gallium arsenide (GaAs), Ga-site Ir
functional: r2SCAN with HSE06 band edges
ZPL (e⁻ capture at q = +1): 0.81 eV

initially bare wurtzite ZnO(10-10), after adsorbing 3.0 HCl per nm², 1.34 nm² cell
functional: r2SCAN+rVV10
modification-induced vacuum level shift, measured against the potential deep inside the slab: 0.73 eV